Task: estimate the r2SCAN with a full core hole result for an O atom (neighbours Ga at 1.83 Å (which has 4 O), Ga at 1.83 Å (4 O), Zn at 2.05 Å (5 O)) in amorphous Ga-Zn mixed oxide with a molar Ga-to-Zn ratio of 1:1 (defect-free quenched configuration #1, spectral broadening 1 eV, measured ZnO peak used as the energy calibration standard) (remark: not checked against measurements; a learned potential made the glass).
Answer: peak cross-section of the O K-edge absorption (1st of 3 peaks) 1.18 Mb, peak cross-section of the O K-edge absorption (2nd of 3 peaks) 0.80 Mb and peak cross-section of the O K-edge absorption (3rd of 3 peaks) 0.58 Mb

Task: estimate the rev-vdW-DF2 result for an ordered monolayer of the sulfonic acid C6H6O3S (R-SO3H → RSO3* + H*, R = phenyl, H* on a surface anion) on bare monoclinic ZrO2(-111) (2.25 molecules per nm², 1 per cell).
Answer: mean number of bonds to the surface 2 per molecule and mean bond length from the molecule's O to the surface's Zr 2.25 Å